Calculated properties

Formula, System, Method, Remark, Result
the reactant complex of the gas-phase protolysis Ir(EtCp)(cod) + CH3OH → Ir(CH3O)(cod) + EtCpH, "singlet; EtCpH: 1-ethylcyclopentadiene, cod: 1,5-cyclooctadiene", ωB97X-D3(BJ), -, d(Ir–C) for the bond broken by the reaction 2.19 Å; MBO of the Ir–C bond that breaks in the reaction 1.98; d(H–O) for the bond broken by the reaction 0.97 Å; MBO of the H–O bond that breaks in the reaction 0.90; iridium–oxygen distance for the bond that the reaction forms 3.61 Å; Mayer bond index of the Ir-O bond that the reaction creates 0.03
amorphous phase of ZrO2, "reaction Zr-O + H2O → Zr-OH + H-O of one molecule with one Zr-O bond, attack at the Zr of one ZrO7 unit, 2.05 Å bond taken as typical, leaving O shared by 3 Zr at 98° and 140° to this bond", r²SCAN+rVV10, a learned potential made the glass; other bonds change too, ZPE correction to the energy of the unreacted molecule next to the bond (relative to the free gas and bare glass) 0.14 eV
the aqueous cleavage of the Si-Cl bond of SiCl3-Cl by water, "3 further explicit waters, in pure water, associative path", r²SCAN-D4/SMD//B3LYP-D4, this method missed its lab check, "ΔG(separated reactants → reactant complex) at 25 °C 26.2 kJ/mol; free energy of the Si–O bond-forming transition state TS1 relative to the isolated reactants at 25 °C 49.5 kJ/mol; ΔG(INT1, adduct) at 25 °C relative to separated reactants 14.4 kJ/mol; relative Gibbs energy of TS2 (hydrogen transfer, 25 °C, separated reactants as zero) 14.2 kJ/mol; Gibbs free energy of the second intermediate (adduct) relative to the separated reactants at 25 °C -3.6 kJ/mol; free energy of the third transition state (Si-Cl bond breaking) with respect to the isolated reactants at 25 °C -0.3 kJ/mol"
Y–O bond cleavage in YF2(H2O)-OY(OH)2(H2O) (a cluster model of Y2O3) by HF in aqueous solution, "explicit solvation by 3 further H2O, 1 mol dm⁻³ etchant, mechanism in which the metal first coordinates the new ligand", ωB97M-V/C-PCM//B3LYP-D4, "this method missed its lab check; in ωB97M-V/SMD it lies below a neighboring minimum, so is no barrier from that side; includes the metal's uptake of water; the metal may hold too few waters; forms with a further bridge, which can be much lower, were left out", ΔG(separated reactants → TS2) at 25 °C with 2 H transfers in TS2 -116.3 kJ/mol
gas-phase dissociative ionization e⁻ + RhCp(CO)(PMe3) → RhCp(CO)⁺ + PMe3 + 2 e⁻, -, ωB97M-V//ωB97X-D3(BJ), not checked against measurements, thermodynamic threshold energy at 0 K 9.21 eV
decomposition of adsorbed Co(CH2CHCH2)(CO) to adsorbed Co(CH2CHCH2) and adsorbed CO on the Co(0001) surface, -, harmonic transition-state theory on optB88-vdW//rev-vdW-DF2, the same calculation in rev-vdW-DF2 missed its lab check on barriers, base-10 logarithm of the forward reaction rate constant in s⁻¹ at 200 °C 11.5; base-10 logarithm of the forward reaction rate constant in s⁻¹ at 300 °C 11.6; base-10 logarithm of the forward reaction rate constant in s⁻¹ at 400 °C 11.8; log10 of the reverse reaction rate per site in s⁻¹ at unit coverages and 300 °C 12.3
InGaZnO4 (amorphous), "O atom (bonded to 2 In and 1 Ga; 3.83 Å from the defect) at an O vacancy (charge +2; the missing O was bonded to 2 In and 1 Zn; nearest metals In at 1.9 Å, In at 2.3 Å, Zn at 2.4 Å, Ga at 3.4 Å and Ga at 3.5 Å)", HSE06 on r²SCAN geometries, such values missed their lab check; a learned potential made the glass; includes a lasting rearrangement of the glass, ¹⁷O quadrupole coupling constant (C_Q) 3.88 MHz
a-InGaO (In:Ga = 3:1), "O atom (neighbours Ga at 1.81 Å (which has 4 O), In at 2.12 Å (5 O), In at 2.16 Å (5 O); 3.39 Å from the defect) at an O vacancy (charge 0; the missing O was bonded to 4 In; nearest metals In at 1.9 Å, In at 2.1 Å, In at 2.3 Å, In at 3.0 Å and Ga at 3.2 Å)", LAK with a full core hole on r²SCAN geometries, such values missed their lab check; a learned potential made the glass; it may ionize in a larger cell, change in oxygen K-edge X-ray absorption onset energy from that of the same atom without the defect -0.25 eV; O K-edge absorption centroid shift relative to the same atom without the defect 0.18 eV
clean (111) surface of rhodium, "O atom (bonded to 3 Rh of the surface) of reacted O3 (split into O (on Rh) and O2 (on Rh)), adsorption density 1.01 nm⁻²", r²SCAN+rVV10, other products may be lower, shortest adsorbate–surface O–Rh distance 1.97 Å; longest O–Rh(surf) bond length 1.99 Å; vertical offset Δz from the highest non-H atom of the pre-adsorption surface 1.3 Å
gaseous RuI, name: ruthenium monoiodide, B2GP-PLYP-D3(BJ)//ωB97X-D3(BJ), "not checked against measurements; not a one-electron transition, so may not be a spectrum's first strong band; probably a little low, as the bonds to iodine come out too short", negative-ion vertical detachment energy 1.57 eV
AlMe2Cl adsorbed on amorphous Ta2O5 with 4.7 OH per nm², "molecular adsorption, coverage 0.79 nm⁻²", ωB97M-V//r²SCAN+rVV10, "not checked against measurements; one small patch, and a learned potential made the glass; counts from the monomer, though the vapour can be largely dimers; the surface is metastable, as it has a lower form", "E_slab+ads − E_slab − E_ads,free -2.16 eV"
bare GaN(10-10) surface, "reaction Be (adatom) + Ga (top layer) → Be (top layer) + Ga (adatom) (an adatom's exchange into the top layer), 1.32 nm² surface cell", rev-vdW-DF2//r²SCAN+rVV10, not checked against measurements, reaction energy ΔE -2.16 eV
organosilicate glass (SiCOH) with CH3/Si = 1 (Si22C22O33H66 model), "reaction Si-CH3 + H2 → Si-H + CH4 of one molecule with one Si-CH3 bond, at one 1.85 Å Si–C linkage selected for a low-energy final state, target Si bonded to 3 O and 1 C, leaving C to 3 H and 1 Si, with Si–C–X angles of 110°, 110° and 113°", r²SCAN+rVV10, the glass is a bond-switching model, "ZPE correction to the energy of the unreacted molecule next to the bond (relative to the free gas and bare glass) 0.09 eV; zero-point vibrational energy correction to ΔE_rxn (from the separated molecule and glass, by-product taken out to the gas phase) 0.18 eV"
gaseous RuCpCl(CO)2⁺, "doublet, cation of: dicarbonylchloro(cyclopentadienyl)ruthenium", ωB97X-D3(BJ), -, shortest center-to-ligand Ru-C distance 1.952 Å; largest Ru–C separation between centre and ligand 2.243 Å; Ru–Cl distance 2.247 Å; angle between two Ru–C bonds 87 deg; smallest C–Ru–Cl bond angle 92 deg; largest C–Ru–Cl bond angle 93 deg
"AlMe3 adsorbed on fluorinated rutile TiO2(110), with 5.2 terminal F and 5.2 bridging F per nm²", "coverage 0.87 per nm², reacted: split into AlCH3 (on F and O) and C2H6 (unbound), 2 Al-C bonds opened and 1 C-C bond formed", HSE06-D3//r²SCAN+rVV10, "not checked against measurements; depends on the slab's thickness; counts from the monomer, though the vapour can be largely dimers; the surface is metastable, as it has a lower form; other products may be lower", reactive adsorption energy relative to the gas-phase molecule (negative = exothermic) -4.33 eV
the gas-phase reaction MoF5(OMe) → MoF5 + OMe, -, CCSD(T)//PBE0-D3(BJ), not checked against measurements, enthalpy of bond dissociation at 298 K 268.8 kJ/mol